Computed values

| formula | space group | system | method | remark | largest spin moment on one atom [μB] |
|---|---|---|---|---|---|
| Mn4ZnGaC2 | P-6m2 | neutral Mn-on-Ga antisite, 32-atom cell | DFT (r2SCAN) | doubtful | 3.957 |